DFT results

Within r²SCAN, the 24 In atoms in a-InGaZnO4 (cooling rate 270 K/ps) (defect-free quenched configuration #2) (remark: not checked against measurements; a learned potential made the glass) is found to have a mean initial-state In 1s binding-energy shift (of the 11 bonded to 5 O, relative to the mean of all) of 0.05 eV and a mean initial-state In 1s binding-energy shift (of the 12 bonded to 6 O, relative to the mean of all) of -0.08 eV.